First-principles data

[HSE06 hybrid DFT] AlGeMn4 (space group #26), neutral Ge antisite on the Mn site (Ge_Mn) (next to 3 Al, 2 Ge and 7 Mn), relative to the pure elements, supercell of 24 atoms (remark: doubtful: it includes the strain energy of another functional's geometry): formation energy = 0.46 eV
[WC] Sn (space group #194), (0001) face, hydrogen-terminated film, 7.6 Å thick: ionization potential = 4.65 eV
[DFT (PBEsol)] MgO6Ti3, slab cut parallel to the (11-20) plane, ~8 Å thick, indexed on the ordered crystal's axes, outermost O replaced by C: calculated smallest direct gap = 0.343 eV
[r2SCAN meta-GGA] MgPbSnS3 (space group P3m1), (11-20) surface, 4.0 Å film: calculated band gap = 2.68 eV
[r2SCAN meta-GGA] CrO5P, P-site N (N_P) in a sheet, substituted fraction x = 1/4: lattice constant a = 5.686 Å, height between the outermost atoms = 5.763 Å, mean distance from the doped site to its 4 nearest neighbours = 1.381 Å, change in area per atom = -3.576 %
[DFT (PBEsol)] Ba4O12Sc2SnTa (space group #139): volume = 13.9 Å³/atom
[r2SCAN meta-GGA] S4Se3TeZn8 (space group #25), neutral Se antisite on the S site (Se_S) (site 2 of 2), relative to the pure elements, supercell of 32 atoms: formation energy = 0.25 eV
[HISS] SSeTlY (space group #186), (11-20) face, 8.0 Å thick film: ionization potential = 5.16 eV
[r2SCAN meta-GGA] B19 PtTi, (1 1 0) face, 8.2 Å thick film: calculated band gap = 0.00 eV
[DFT (PBEsol)] GaIr3Y2 (space group #194): formation energy = -0.83 eV/atom
[MS1] Bi3InSb2Te9, neutral Te vacancy (site 7 of 9) in a sheet, 30-atom cell, from the pure elements (remark: doubtful: it includes the strain energy of another functional's geometry): formation energy = 1.27 eV
[r2SCAN meta-GGA] In2S4Te (space group #87), (1 0 0) face, 10.9 Å thick film: electron affinity = 4.59 eV
[DFT (PBEsol)] InFe3Ir4O14 (space group R-3m) (remark: not the ground state): density of states within about 0.4 eV of the Fermi level = 0.742 states/eV per atom, spin polarisation near the Fermi level = -12.81 %, shear modulus (Hill average) = 84.49 GPa, Young's modulus (Hill average) = 220.8 GPa, highest zone-centre vibration of the computed cell = 783.6 cm⁻¹, largest spin moment on one atom = 3.620 μB
[MS-B86bl] AlHf3P (space group #63): density of states within about 0.4 eV of the Fermi level = 0.625 states/eV per atom
[DFT-LDA] Al10MoNi (space group #148), Ni-site Mn (Mn_Ni), substituted fraction x = 1/4: density of states within about 0.4 eV of the Fermi level = 0.473 states/eV per atom
[DFT (PBEsol)] 2H-CSi, Si-site Au (Au_Si), dopant: Au, 4.17%: net spin moment of the cell = 3 μB, largest spin moment on one atom = 0.423 μB